First-principles data

We ran r2SCAN+rVV10 on the reaction [C6H6N]* + RuCp2 → C5H5* + [C6H6N]Ru(C5H5) (RuCp2 = bis(cyclopentadienyl)ruthenium) at a full inhibitor layer of aniline (bound by aniline → C6H6N* + ½ H2; 4.5 per nm²) on clean (100)-oriented TiN surface (A = 1.78 nm² per cell) (remark: not checked against measurements; from a constrained structure, not a true saddle) and found that its ETS − E(separated reactants) is 4.28 eV.

When the reaction Hf(NMe2)4 → Hf(NMe2)3* + NMe2* (Hf(NMe2)4 = tetrakis(dimethylamido)hafnium) at a full inhibitor layer of methanesulfonic acid (bound by MeSO3H → CH3SO3* + ½ H2; 6.1 per nm²) on clean W(110) (A = 1.48 nm² per cell) is calculated with rev-vdW-DF2//r2SCAN+rVV10 (remark: not checked against measurements; an inhibitor lifts off the surface, over an unknown barrier; from a constrained structure, not a true saddle; includes a rearrangement of the surface; the inhibitors move aside, over an unknown barrier), the ETS − E(separated reactants) is 3.33 eV, the activation barrier relative to the adsorbed state is 3.98 eV and the shift of the transition-state energy by the inhibitor, inhibited less uninhibited surface, each at its best site is 6.33 eV.

When the reaction [C4H12NSi]* + Mo(CO)6 → [C4H12NSi]Mo(CO)5* + CO at a full inhibitor layer of bis(dimethylamino)dimethylsilane (bound by SiMe2(NMe2)2 + H* → SiC4H12N* + C2H7N; 1.8 per nm²) on amorphous Al2O3 with 7.2 OH per nm² (1.11 nm² cell) is calculated with r2SCAN+rVV10 (remark: not checked against measurements; an unconfirmed saddle; one patch of a glass that a learned potential made; the slab has a lower form), the ETS − E(separated reactants) is 1.35 eV and the activation barrier relative to the adsorbed state is 1.89 eV.

When the reaction N-H* + HfCp(NMe2)3 → N-Hf(C5H5)(NMe2)2* + HNMe2 (HfCp(NMe2)3 = (cyclopentadienyl)tris(dimethylamido)hafnium) at a full inhibitor layer of benzotriazole (bound by benzotriazole + NH2* → C6H4N3* + NH3; 3.4 per nm²) on amorphous Si3N4 with 4.3 NH2 and 4.3 NH per nm² (1.16 nm² cell) is calculated with rev-vdW-DF2//r2SCAN+rVV10 (remark: not checked against measurements; from a constrained structure, not a true saddle; its edge-sharing tetrahedra may be unusually reactive; one patch of a glass that a learned potential made; the slab has a lower form), the ETS − E(separated reactants) is 5.05 eV, the activation barrier relative to the adsorbed state is 5.73 eV and the shift of the transition-state energy by the inhibitor, inhibited less uninhibited surface, each at its best site is 5.35 eV.

We ran HSE06-D3(BJ)//r2SCAN+rVV10 on the reaction O-H* + Mo(cht)(CO)3 → O-Mo(CO)3(cht·H)* (Mo(cht)(CO)3 = tricarbonyl(cycloheptatriene)molybdenum) at a full inhibitor layer of (dimethylamino)trimethylsilane (bound by SiMe3(NMe2) + H* → SiC3H9* + C2H7N; 2.8 per nm²), less one molecule per cell, on a-SiO2 (4.1 OH/nm²) (A = 1.45 nm² per cell) (remark: not checked against measurements; from a constrained structure, not a true saddle; one patch of a glass that a learned potential made; the slab has a lower form) and found that its ETS − E(separated reactants) is 0.79 eV, its activation barrier relative to the adsorbed state is 1.62 eV and its shift of the transition-state energy by the inhibitor, inhibited less uninhibited surface, each at its best site is 0.81 eV.

When the reaction Si-N + HCl → Si-Cl + H-N of one molecule with one Si-N bond in amorphous SiOCN with 11% H (modelled as Si40O40N18C10H14) (at one 1.72 Å bond picked for a low transition state, with the attacked Si bonded to 1 O and 3 N, and the leaving N to 1 H and 2 Si at angles of 116° and 116° to the bond) is calculated with r2SCAN+rVV10 (remark: barely checked against measurements; the glass is a bond-switching model; probably about 0.2 eV too low, to judge by coupled cluster on molecules; the highest of 2 saddles; the attacked bond doesn't fully break), the ΔE‡ (relative to the separated gas molecule and glass) is -0.48 eV and the activation energy Ea from the lowest-energy pre-reaction state at the bond is 0.07 eV.

We ran optB88-vdW//r2SCAN+rVV10 on the reaction [I]* + Hf(NMe2)4 → NMe2* + [I]Hf(NMe2)3* (Hf(NMe2)4 = tetrakis(dimethylamido)hafnium) at a full inhibitor layer of iodoethane (bound by EtI → C2H4* + I* + ½ H2; 2.5 per nm²), less one molecule per cell, on clean Ru(0001) (A = 1.57 nm² per cell) (remark: not checked against measurements) and found that its ETS − E(separated reactants) is -0.15 eV, its activation barrier relative to the adsorbed state is 0.67 eV, its adsorbed-product state energy with respect to the isolated reactants is -0.50 eV and its reaction energy between isolated reactants and isolated products is 0.95 eV.

We ran r2SCAN+rVV10 on the reaction MoO2Cl2 → MoOCl2* + O* at a full inhibitor layer of butanoic acid (bound by nPrCOOH → C4H7O* + O* + ½ H2; 3.9 per nm²) on bare Mo(110) (1.54 nm² cell) (remark: not checked against measurements; a lower path may exist; the inhibitors move aside, over an unknown barrier; the top may be a constrained point on the way into the layer) and found that its ETS − E(separated reactants) is -0.36 eV and its shift of the transition-state energy by the inhibitor, inhibited less uninhibited surface, each at its best site is 4.80 eV.

We ran optB88-vdW//r2SCAN+rVV10 on the reaction [C6H6N]* + SiH2I2 → I* + [C6H6N]SiH2I at a full inhibitor layer of aniline (bound by aniline → C6H6N* + ½ H2; 5.4 per nm²) on bare Cu(111) (1.48 nm² cell) (remark: not checked against measurements; a lower path may exist; from a constrained structure, not a true saddle) and found that its ETS − E(separated reactants) is 4.40 eV and its activation barrier relative to the adsorbed state is 4.84 eV.

When the reaction Si-H + NH3 → Si-NH2 + H2 of one molecule with one Si-H bond in a-SiC:H with 42 at.% H (modeled as Si40C44H60) (lowest obtained in a survey of bonds of the same type) is calculated with PBE0-D3(BJ) on r2SCAN+rVV10 geometries (remark: barely checked against measurements; the glass is a bond-switching model; probably about 0.2 eV too low, to judge by coupled cluster on molecules), the ΔE‡ (relative to the separated gas molecule and glass) is 1.03 eV.

When the reaction MoCl5 → MoCl4* + Cl* at a full inhibitor layer of ethanol (bound by EtOH + OH* → C2H5O* + H2O; 4.7 per nm²) on amorphous Ta2O5 with 4.7 OH per nm² (1.27 nm² cell) is calculated with rev-vdW-DF2//r2SCAN+rVV10 (remark: not checked against measurements; an unconfirmed saddle; one patch of a glass that a learned potential made; the slab has a lower form), the ETS − E(separated reactants) is 0.00 eV and the activation barrier relative to the adsorbed state is 0.47 eV.

We ran HSE06-D3(BJ)//r2SCAN+rVV10 on the reaction O-H* + Hf(MeCp)2Me(OMe) → O-Hf(MeCp)2(OMe)* + CH4 (Hf(MeCp)2Me(OMe) = methoxo(methyl)bis(methylcyclopentadienyl)hafnium) at a full inhibitor layer of acetylacetone (enol) (bound by Hacac + OH* → C5H7O2* + H2O; 3.3 per nm²) on amorphous HfO2 with 6.7 OH per nm² (1.19 nm² cell) (remark: not checked against measurements; a higher saddle may lie on the way; a spectator ligand has slipped on or left its metal; a surface atom is drawn up, over an unknown barrier; an unconfirmed saddle; one patch of a glass that a learned potential made) and found that its ETS − E(separated reactants) is 2.03 eV, its activation barrier relative to the adsorbed state is 2.85 eV and its shift of the transition-state energy by the inhibitor, inhibited less uninhibited surface, each at its best site is 2.70 eV.

We ran r2SCAN on r2SCAN+rVV10 geometries on the reaction Si-O + H2O → Si-OH + H-O of one molecule with one Si-O bond in Si32P4O74 model of phosphosilicate glass with one phosphorus atom per eight silicon atoms (representative scissile bond of 1.6 Å, attacked Si center 4-fold coordinated by O, departing O 2-fold by Si with a bond angle of 161°) (remark: barely checked against measurements; the glass is a bond-switching model; probably about 0.2 eV too low, to judge by coupled cluster on molecules) and found that its ΔE‡ (relative to the separated gas molecule and glass) is 1.56 eV and its activation energy Ea from the lowest-energy pre-reaction state at the bond is 1.81 eV.

When the reaction Si-O + HF → Si-F + H-O of one molecule with one Si-O bond in non-crystalline silicon oxycarbide containing 9 atom % C but no H (simulation cell Si42C10O64) (for cleavage of one 1.67 Å bond selected for a low transition-state energy, where the attacked Si has 4 O neighbors and the departing O has 2 Si neighbors, with an Si–O–Si angle of 133°) is calculated with rev-vdW-DF2 on r2SCAN+rVV10 geometries (remark: barely checked against measurements; the glass is a bond-switching model; probably about 0.2 eV too low, to judge by coupled cluster on molecules), the ΔE‡ (relative to the separated gas molecule and glass) is 0.17 eV and the activation energy Ea from the lowest-energy pre-reaction state at the bond is 0.68 eV.